Simulation summary

1. Ca1 Co1 La2 Sn1 [P4/mmm, tetragonal]: r2SCAN meta-GGA reflectance dip wavelength 560 nm, reflectance R(λ$_{dip}$) 44 %
2. Rh2VSn [I4/mmm]: r2SCAN meta-GGA reflectance dip wavelength 580 nm, reflectance R(λ$_{dip}$) 47 %